Simulation summary

* Y10In3Te3 (P-62m), neutral In vacancy, 32-atom cell: r²SCAN density of states within about 0.4 eV of the Fermi level 0.797 states/eV per atom
* Pt2Al (Pnma): r²SCAN-L density of states within about 0.4 eV of the Fermi level 0.356 states/eV per atom